Arsenic-site bismuth in a sheet of Ni5AsTe2 (1-in-4 replacement) was studied in MS-PBEl, where its work function Φ equals 4.25 eV.
Within WC, tetragonal MoTi4N4 (No. 87) is found to have an electronic DOS in a window of about ±0.2 eV centered on the Fermi energy of 0.319 states/eV per atom.